First-principles data

Q: What does DFT-HSE06 give for LaY11Ta4O28 (space group C2/m, #12)?
A: The theoretical largest gap near E_F is 5.241 eV and the theoretical ε(lowest unoccupied) − ε(highest occupied) is 5.241 eV.